r2SCAN on r2SCAN+rVV10 geometries predicts that a surface Ru atom (bonded to 9 Ru, and to C of the adsorbate; level with the adsorbate-free surface's top heavy atom; one of 4 alike) beside intact adsorbed PhSH on clean Ru(0001) (at a coverage of 0.99/nm²) (remark: at best metastable, as a reacted form is lower) has a ground-state Bader charge of Ru of 0.10 e, a net Bader charge of the core-ionized ruthenium atom, core-hole charge included of -0.20 e and a CLS_max − CLS_min for Ru 3d5/2 over like atoms (initial state) of 0.11 eV.